{"compound": "RuZrNbN2", "space_group": "R3m", "system": "-3% uniaxial strain along [0001]", "method": "rSCAN", "density of states within about 0.2 eV of the Fermi level [states/eV per atom]": 0.611}
{"compound": "MnAl", "space_group": "P4/mmm", "system": "-1.5% uniaxial strain along [110]", "method": "WC", "magnetic moment [μB per atom]": 1.1}